1. amorphous SiO2 with 4.1 OH per nm², reaction O-[C4H12NSi]* + HfCp2Me2 → O-Hf(C5H5)2Me* + [C4H12NSi]Me (HfCp2Me2 = bis(cyclopentadienyl)dimethylhafnium) at a full inhibitor layer of bis(dimethylamino)dimethylsilane (bound by SiMe2(NMe2)2 + H* → SiC4H12N* + C2H7N; 2.1 per nm²), less one molecule per cell,, 1.45 nm² cell: rev-vdW-DF2//r2SCAN+rVV10 (remark: not checked against measurements; a higher saddle may lie on the way; from a constrained structure, not a true saddle; one patch of a glass that a learned potential made; the reference layer relaxed to a lower form; the slab has a lower form) saddle-point energy relative to the isolated reactants 2.22 eV, barrier height measured from the adsorbed state 2.95 eV
2. clean (110) facet of W, reaction [C5H14NSi]* + Mo(NtBu)2(NMe2)2 → NMe2* + [C5H14NSi]Mo(NtBu)2(NMe2)* (Mo(NtBu)2(NMe2)2 = bis(tert-butylimido)bis(dimethylamido)molybdenum) at a full inhibitor layer of (dimethylamino)trimethylsilane (bound by SiMe3(NMe2) → SiC5H14N* + ½ H2; 2.0 per nm²), 1.48 nm² cell: rev-vdW-DF2//r2SCAN+rVV10 (remark: not checked against measurements) saddle-point energy relative to the isolated reactants 1.74 eV, ΔE_rxn (separated reactants → adsorbed products) 0.24 eV
3. amorphous Si3N4 with surface densities of 4.3 NH2 and 4.3 NH per nm², reaction N-H* + Ru(tmm)(CO)3 → N-Ru(CO)3(tmm·H)* (Ru(tmm)(CO)3 = tricarbonyl(trimethylenemethane)ruthenium) at a full inhibitor layer of benzenethiol (bound by PhSH + NH2* → C6H5S* + NH3; 3.4 per nm²), less one molecule per cell,, 1.16 nm² cell: HSE06-D3(BJ)//r2SCAN+rVV10 (remark: not checked against measurements; its edge-sharing tetrahedra may be unusually reactive; one patch of a glass that a learned potential made; the slab has a lower form) saddle-point energy relative to the isolated reactants 1.00 eV, barrier height measured from the adsorbed state 1.58 eV, transition-state destabilization by the inhibitor (positive if raised), inhibited minus uninhibited surface at their respective best sites 0.65 eV, ΔE_rxn (separated reactants → adsorbed products) 0.22 eV
4. amorphous Al2O3 with 7.2×10¹⁴ OH/cm², reaction O-[C3H9Si]* + WCl5 → O-WCl4* + [C3H9Si]Cl at a full inhibitor layer of (dimethylamino)trimethylsilane (bound by SiMe3(NMe2) + H* → SiC3H9* + C2H7N; 2.7 per nm²), 1.11 nm² cell: HSE06-D3(BJ)//r2SCAN+rVV10 (remark: not checked against measurements; one patch of a glass that a learned potential made; the slab has a lower form) saddle-point energy relative to the isolated reactants 0.41 eV, barrier height measured from the adsorbed state 1.28 eV, ΔE_rxn (separated reactants → adsorbed products) -1.27 eV, energy of the separated products relative to the separated reactants -0.94 eV
5. clean (0001) facet of Ru, reaction [C4H10O3P]H* + Ru(EtCp)(dmpd) → [C4H10O3P]Ru(EtCp)* + Hdmpd (Ru(EtCp)(dmpd) = (2,4-dimethylpentadienyl)(ethylcyclopentadienyl)ruthenium) at a full inhibitor layer of butylphosphonic acid (bound by BuPO3H2 → PC4H10O3* + ½ H2; 5.7 per nm²), less one molecule per cell,, 1.57 nm² cell: optB88-vdW//r2SCAN+rVV10 (remark: not checked against measurements; from a constrained structure, not a true saddle; the reference layer relaxed to a lower form) saddle-point energy relative to the isolated reactants 3.45 eV, barrier height measured from the adsorbed state 4.21 eV
6. bare TiN(100), reaction MoCl5 → MoCl4* + Cl* at a full inhibitor layer of butanal (bound by butanal → C4H7O* + ½ H2; 5.6 per nm²), 1.78 nm² cell: optB88-vdW//r2SCAN+rVV10 (remark: not checked against measurements; from a constrained structure, not a true saddle; the inhibitors move aside, over an unknown barrier; the top may be a constrained point on the way into the layer) saddle-point energy relative to the isolated reactants -0.78 eV, transition-state destabilization by the inhibitor (positive if raised), inhibited minus uninhibited surface at their respective best sites 4.29 eV
7. bare Cu(111), reaction Hf(OtBu)4 → Hf(OtBu)3* + OtBu* (Hf(OtBu)4 = tetrakis(tert-butoxo)hafnium) at a full inhibitor layer of 3-hexyne (bound by hexyne → C6H9* + ½ H2; 2.7 per nm²), less one molecule per cell,, 1.48 nm² cell: optB88-vdW//r2SCAN+rVV10 (remark: not checked against measurements; the inhibitors move aside, over an unknown barrier) saddle-point energy relative to the isolated reactants 0.85 eV, barrier height measured from the adsorbed state 2.22 eV, transition-state destabilization by the inhibitor (positive if raised), inhibited minus uninhibited surface at their respective best sites 1.61 eV, ΔE_rxn (separated reactants → adsorbed products) -0.11 eV
8. amorphous HfO2 with 6.7×10¹⁴ OH/cm², reaction O-H* + HfCp(NMe2)3 → O-Hf(C5H5)(NMe2)2* + HNMe2 (HfCp(NMe2)3 = (cyclopentadienyl)tris(dimethylamido)hafnium) at a full inhibitor layer of aniline (bound by aniline + OH* → C6H6N* + H2O; 4.2 per nm²), less one molecule per cell,, 1.19 nm² cell: rev-vdW-DF2//r2SCAN+rVV10 (remark: not checked against measurements; a surface atom is drawn up, over an unknown barrier; an unconfirmed saddle; one patch of a glass that a learned potential made) saddle-point energy relative to the isolated reactants 0.70 eV, barrier height measured from the adsorbed state 1.42 eV, transition-state destabilization by the inhibitor (positive if raised), inhibited minus uninhibited surface at their respective best sites 2.10 eV